Simulation summary

| Formula | Space group | Case | Functional | Remark | Result |
|---|---|---|---|---|---|
| gas-phase reaction Al(N(CH3)2)2Cl → Al(N(CH3)2)2 + Cl | - | - | ωB97M-V//PBE0-D3(BJ) | not checked against measurements | reaction enthalpy at 298 K 521.7 kJ/mol |
| (Ca, Hf)-codoped w-AlN with Ca on 8.33% and Hf on 8.33% of cation sites | - | (0001) layer biaxially strained by +2%, one quasi-random Al40Ca4Hf4N48 structure, one polar domain | LDA | not checked against measurements | e33 2.49 C/m²; e31 -0.64 C/m²; e15 -0.24 C/m²; e31,f piezoelectric coefficient of a substrate-clamped film -1.96 C/m² |
| amorphous In-Ga-Zn oxide (In:Ga:Zn = 10:1:1) | - | O atom (bonded to 3 In at 2.05 to 2.16 Å), defect-free, quenched sample 4 | HSE06 on r²SCAN geometries | such values missed their lab check; a learned potential made the glass | ¹⁷O QCC (C_Q) 4.91 MHz |
| clean W(110) | - | ordered monolayer of the phosphonic acid C10H6F17O3P (R-PO(OH)2 → RPO3H* + ½ H2, R = 1H,1H,2H,2H-perfluorodecyl), 2.36 molecules/nm², 1 per cell | BEEF-vdW on rev-vdW-DF2 geometries | not checked against measurements | energy of reaction per attached molecule starting from the unfunctionalised substrate and the gas (negative if downhill) -2.85 eV; WF of the uncoated surface 5.05 eV |
| a-SiC:H (42 at.% H, Si40C44H60) | - | reaction Si-Si + NH3 → Si-NH2 + H-Si of one molecule with one Si-Si bond, lowest among the bonds of this kind examined | PBE0-D3(BJ) on r²SCAN+rVV10 geometries | barely checked against measurements; the glass is a bond-switching model; probably about 0.2 eV too low, to judge by coupled cluster on molecules | barrier height ΔE‡ relative to the infinitely separated molecule and glass 1.47 eV |
| gas-phase dissociative attachment (e + Li(O2CH) → O2CH + Li⁻) | - | - | r²SCAN-D4//ωB97X-D3(BJ) | not checked against measurements | reaction threshold energy from thermochemistry at 0 K 4.52 eV |
| Mo | Im-3m | Fe_Mo at the 1/2⟨111⟩ edge dislocation, b = 1/2⟨111⟩, line direction ⟨112⟩, slip plane (110), defect spacing of 7.7 Å along the line | PBEsol | - | Fe nearest-neighbour distance at the dislocation core 2.38 Å; q_Löwdin(Fe) at the dislocation core 0.31 e; distance from the dislocation core center to the most stable site 0.9 Å; excess Voronoi volume of the lowest-energy site, evaluated in the undecorated dislocation core -3.3 % |
| single gas-phase pair of neutral S and Sn atoms | - | energies in the center-of-mass system, classical scattering by the repulsive branch of the lowest state identified | scalar-relativistic PBE0 | not checked against measurements | diffusion cross-section Q⁽¹⁾ at E = 100 eV 4.13 Å²; diffusion cross-section Q⁽¹⁾ at E = 300 eV 2.48 Å²; diffusion cross-section Q⁽¹⁾ at E = 1000 eV 1.31 Å²; diffusion cross-section Q⁽¹⁾ at E = 3000 eV 0.630 Å² |
| bare Cu(111) | - | reaction Hf(NMe2)4 → C8H23HfN4* + H* (by C-H scission; Hf(NMe2)4 = tetrakis(dimethylamido)hafnium) at a full inhibitor layer of methanethiol (bound by MeSH → CH3S* + ½ H2; 6.1 per nm²), less one molecule per cell,, 1.48 nm² cell, gas at 10 Pa | transition-state theory on r²SCAN+rVV10 | not checked against measurements; a product has no bond to the surface, and might desorb; the inhibitors move aside, over an unknown barrier; with estimated vibrations | log10(k_−1/s⁻¹) for the reverse step at 250 °C 11.8 |
| O vacancy near the interfaces of Hf0.5Zr0.5O2 over SiO2 on Si(001) | - | 3.7 Å into the amorphous Hf0.5Zr0.5O2 from interface 3, the second interface of SiO2 with Hf0.5Zr0.5O2, at a site bonded to 2 Hf + 1 Zr | HISS | one site in one model; a metastable level in HSE06; not converged with the cell's size; a lower structure may be missing; the same calculation in HSE06 missed its lab check | +2/+1 CTL with respect to the VBM of Si 0.83 eV |
| amorphous Al2O3 with 7.2 OH per nm² | - | inhibitor layer of octylphosphonic acid (bound by OctPO3H2 → OctPO3H2*), 1.11 nm² cell | r²SCAN+rVV10 | this method missed its lab check on layers' densities and losses; one patch of a glass that a learned potential made; some protons have moved; the slab has a lower form | differential adsorption reaction energy per molecule, 0 → 0.9 molecules/nm² (negative = exothermic) -2.69 eV; differential adsorption reaction energy per molecule, 0.9 → 1.8 molecules/nm² (negative = exothermic) -2.52 eV; differential adsorption reaction energy per molecule, 1.8 → 2.7 molecules/nm² (negative = exothermic) -1.91 eV; differential adsorption reaction energy per molecule, 2.7 → 3.6 molecules/nm² (negative = exothermic) -2.55 eV; differential adsorption reaction energy per molecule, 3.6 → 4.5 molecules/nm² (negative = exothermic) -1.93 eV; differential adsorption reaction energy per molecule, 4.5 → 5.4 molecules/nm² (negative = exothermic) -0.64 eV |
| HfO2 on Ga-terminated GaAs(001) | - | Ga atom (bonded to 1 H at 1.55 Å, 1 O at 1.87 Å and 2 As at 2.43 to 2.44 Å; 0.6 Å into the GaAs from the interface) in a stack | r²SCAN ΔSCF on HSE06 geometries | atoms' shifts narrowly missed their lab check; one small model of the interface | Ga 2p binding energy shift relative to the average inside the GaAs layer -0.22 eV |
| methylated a-SiO2 (SiOCH model) with 2.8 Si-CH3 and 1.4 OH per nm² | - | tricarbonyl(trimethylenemethane)ruthenium adsorbed on a full inhibitor layer of HCOOH (bound by HCOOH + OH* → CHO2* + H2O; 1.4 per nm²), less one molecule per cell,, surface cell area 1.45 nm² | transition-state theory on ωB97M-V//r²SCAN+rVV10 | not checked against measurements; one patch of a glass that a learned potential made; the slab may have a lower form; with estimated vibrations | lg(k_des/s⁻¹), molecular desorption, T = 150 °C 12.1 |
| Si22C22O33H66 supercell representing low-k OSG (SiCOH) with one terminal methyl per Si | - | reaction Si-CH3 + NH3 → Si-NH2 + CH4 of one molecule with one Si-CH3 bond, at one 1.84 Å Si–C linkage selected for a low-energy saddle point, target Si bonded to 3 O and 1 C, leaving C to 3 H and 1 Si, with Si–C–X angles of 111°, 111° and 112° | transition-state theory on r²SCAN+rVV10 | not checked against measurements; the glass is a bond-switching model; no tunnelling or back reaction | log10 of the pre-exponential factor in s⁻¹ at 900 °C, including the zero-point contribution 12.3 |
| Ir(111)-adsorbed Si(CH3)(OC(CF3)(CHC(CF3)(O))) | - | - | rev-vdW-DF2 | this method missed its lab check | formation energy relative to CH4(g), SiH4(g), H2O(g), HF(g) and H2(g) 6.12 eV |
| hydroxylated monoclinic ZrO2(-111) (bridging OH density 4.5 nm⁻²) | - | gain peak (mostly the antisymmetric deformation of CH3 bonded to Si) in the infrared difference spectrum (after less before, reacting groups only, field normal to the surface, 20 cm-1 line width) of the step O-H* + SiMe3(NMe2) → O-SiMe3* + HNMe2, 1.3 nm² surface cell | r²SCAN+rVV10 | such values missed their lab check in r2SCAN+rVV10; the product may have lower forms | harmonic normal-mode frequency 1460 cm⁻¹ |